First-principles data

We ran r²SCAN on Sc5RhAu4 [No. 123] and found that its DOS near EF (about ±0.2 eV) is 0.609 states/eV per atom.
We ran AM05 on body-centered tetragonal In (+3% axial strain along [001] at fixed cross-section) and found that its DOS near EF (about ±0.2 eV) is 0.441 states/eV per atom and its average electron speed at the Fermi level is 15.13 10⁵ m/s.
When MAX-phase Ti2AlN is calculated with optB88-vdW, the DOS near EF (about ±0.2 eV) is 0.464 states/eV per atom.
We ran optB86b-vdW on Ta4Pt5 [I4/mmm] (on the lattice of Ta4Co5) and found that its DOS near EF (about ±0.2 eV) is 0.776 states/eV per atom.